[r2SCAN+rVV10] unsupported 8-cation-layer Hf0.5Zr0.5O2 (101) slab cleaved from the monoclinic P21/c phase, Hf and Zr in alternate planes, bare (remark: not checked against measurements): mean bond length of surface oxygen with 2 cation neighbours = 1.99 angstrom, average net atomic charge (Bader) of surface oxygen with 2 cation neighbors = -1.26 e, mean bond length of surface oxygen with 3 cation neighbours = 2.13 angstrom, average net atomic charge (Bader) of surface oxygen with 3 cation neighbors = -1.32 e, mean bond length of surface oxygen with 4 cation neighbours = 2.19 angstrom, average net atomic charge (Bader) of surface oxygen with 4 cation neighbors = -1.36 e
[r²SCAN] NiAl [Pm-3m], Sc on Al's site at the antiphase boundary on (110), with a shift of 1/2[1-11], after sliding sideways from the ideal structure (remark: not checked against measurements): segregation energy at the site closest to the fault plane (negative = bound) = -0.136 eV
[r²SCAN] NiSi2 [Fm-3m], unsupported Ø 0.81 nm nanowire with [110] axial orientation, made, 15 atoms per repeat, as Ni5Si10 (remark: magnetic here, unlike the bulk, perhaps spuriously; another spin state competes): maximum magnetic moment per atomic site = 0.09 Bohr magnetons, lowest signed atom-resolved magnetic moment (positive along the largest moment) = -0.01 Bohr magnetons, sum of local magnetic moments per 15-atom cell = 0.12 Bohr magnetons
[RPBE//rev-vdW-DF2] CH2CHCHC* ⟶ CHCHCHC* + H* dissociation on the mixed Ru/Si-terminated (110) facet of RuSi (CsCl type): activation energy from the adsorbed reactant = 0.98 eV
[rev-vdW-DF2] OH-terminated monoclinic HfO2(001) (7.6 bridging OH nm⁻²), band of the bend of OH bonded to two Hf (the highest in wavenumber of 3 such; 3 modes per cell) at the reacting site before the step O-H* + HfCl4 → O-HfCl3* + HCl, 1.1 nm² cell (remark: not checked against measurements): infrared intensity per cell for polarization perpendicular to the surface = 2.4 km/mol
[PBE0-D3(BJ)] gas-phase reaction MoO2Cl2 + H2 → MoO2HCl + HCl (remark: not checked against measurements): 298 K reaction enthalpy = 120.6 kJ/mol, molar reaction entropy Δ_rS_m at 298 K and 1 bar = 33 J/(mol K)
[r2SCAN+rVV10//rev-vdW-DF2] cyclo[C(CH2)CCHCHCH]* → cyclo[C(CH2)CCCHCH]* + H* on the Sc/Si-terminated ScSi(010) surface (axes c < a < b) (remark: not checked against measurements): energy change of the surface reaction, each species adsorbed on its own = 0.16 eV
[HSE06 (relaxed in HSE06)] F on O's site in amorphous In-Ga-Zn oxide (In:Ga:Zn = 4:1:1), at an O site originally bonded to Ga at 2.00 Å, Zn at 2.07 Å, In at 2.27 Å, In at 2.30 Å (remark: a learned potential made the glass; not checked against measurements; one site in one model): O-vacancy filling reaction energy vs. ½F2 (q_empty = +2, q_filled = +1, EF at CBM, favorable below zero) = -3.80 eV
[r2SCAN on r2SCAN+rVV10 geometries] a free-standing (-111) film of 6 cation layers cut from monoclinic (P21/c) HfO2, bare, doped with 1 Be for Hf and 1 O vacancy per 44 Å² cell, dopants in the second cation layer (remark: the same calculation in r2SCAN+rVV10 missed its lab check): segregation energy from the film's middle (negative if favorable) = -0.492 eV per Be
[r2SCAN-D4//PBE0-D3(BJ)] gas-phase reaction Sb(OiPr)3 → SbH(OiPr)2 + Me2CO (remark: not checked against measurements): Δ‡H at 298 K (one step) = 147.9 kJ/mol
[r2SCAN+rVV10] hydroxylated (-111) surface of monoclinic ZrO2, with 4.5 bridging OH groups per nm², MoCl5 adsorbed on a full inhibitor layer of acetylacetone (enol) (bound by Hacac + OH* → C5H7O2* + H2O; 3.0 per nm²), 1.33 nm² cell (remark: the adsorbed precursor is ionized, so this holds only at about one per cell): d_min(Cl_molecule–H_surface) = 2.45 angstrom, Mo height of the precursor above the pristine layer's top heavy atom = 1.1 angstrom, net molecular charge in the adsorbed state (Bader partitioning) = -0.43 e
[transition-state theory on r2SCAN+rVV10] clean Cu(111), reaction Hf(NMe2)4 → C8H23HfN4* + H* (by C-H scission; Hf(NMe2)4 = tetrakis(dimethylamido)hafnium) at a full inhibitor layer of trichloro(propyl)silane (bound by Si(nPr)Cl3 → SiC3H7Cl2* + Cl*; 2.0 per nm²), less one molecule per cell,, 1.48 nm² cell, gas at 10 Pa (remark: not checked against measurements; assumes that the H is carried off; the inhibitors move aside, over an unknown barrier; with estimated vibrations): log10(r_net / s⁻¹) per site at 150 °C, competing reactions neglected = 1.7, log10(r_net / s⁻¹) per site at 250 °C, competing reactions neglected = 0.3, log10(r_net / s⁻¹) per site at 350 °C, competing reactions neglected = -0.6
[PBEsol ΔSCF on r2SCAN geometries] α-quartz SiO2, Ga_Si–P_Si center, charge 0, atom: Ga with 4 O at 1.78 to 1.90 Å, part of the defect (remark: such values missed their lab check, which had only other elements): Ga 2p core-level binding energy shift relative to substitutional Ga on the Si site in charge state -1 = 1.32 eV
[B3LYP-D4/C-PCM with 12 explicit outer waters] aqueous [Zr(H2O)8]⁴⁺, square antiprismatic, singlet: mean zirconium–oxygen distance for inner-sphere water ligands = 2.227 angstrom, average number of HBs donated to the outer solvating waters = 14.7, ⟨nHB⟩ accepted from outer-shell waters = 0.3
[r²SCAN] InGaZnO4 (amorphous, quench rate = 270 K/ps), H atom (neighbours Ga at 1.72 Å (which has 4 O), In at 1.97 Å (4 O); nearest O at 2.45 and 2.48 Å) at interstitial H (charge -1; as H on metal; nearest metals Ga at 1.7 Å, In at 2.0 Å, In at 2.7 Å, Ga at 3.1 Å and Ga at 3.1 Å) (remark: such values missed their lab check, which had only other elements; a learned potential made the glass; usually not the lowest form at this charge): ²H QCC (C_Q) = 0.072 MHz, EFG asymmetry parameter η = 0.06
[RPBE] TaN [Fm-3m], in tension along [110], other stresses relaxed (remark: in r2SCAN the structure is unstable, or nearly so, even before it's strained): Cauchy stress at 10% tensile strain = 6.47 GPa